Computed values

## wurtzite GaN [P63mc], Ca on Ga's site next to Fe on Ga's site, charge +1, spin 5/2, about Cs symmetry, nucleus: Ga with 4 N at 1.92 to 1.97 Å, 6.24 Å from the atom with the most spin, mean of 2 alike
PBEsol on HSE06 geometries results
remark: the ground state is unsure; not a gapped ground state in this method
⁶⁹Ga nuclear quadrupole coupling eQV_zz/h: 15.4 MHz
spin density integrated over the atom's Voronoi cell: -0.002 electrons